DFT results

Within r²SCAN, a cubic zinc iodate(110) slab (Pa-3) (remark: perhaps lowered by a distortion) is found to have an E$_{surf}$ of 0.31 J/m^2.
Within r²SCAN, monoclinic ordered BeGe$_{0.5}$Si$_{2.5}$As$_{2}$ (Cm) is found to have an enthalpy of formation of -0.17 eV atom⁻¹.